First-principles data

Crystal; System; Functional; Remark; Result
amorphous InGaZnO4 of low density (4.75 g/cm³); "O atom (bonded to 1 In and 2 Zn; 3.71 Å from the defect) at an O vacancy holding two H (charge 0; as two H on metals; the missing O was bonded to 2 In, 1 Ga and 1 Zn; nearest metals Zn at 2.0 Å, Ga at 2.4 Å, In at 2.5 Å, In at 2.5 Å and Ga at 3.3 Å)"; LAK on r2SCAN geometries; "such values missed their lab check; a learned potential made the glass"; quadrupole coupling C_Q of ¹⁷O 4.43 MHz
AlHCp adsorbed on Al-terminated RuAl(100); -; rev-vdW-DF2; this method missed its lab check; formation energy (against Al(s), CH4(g) and H2(g)) 5.06 eV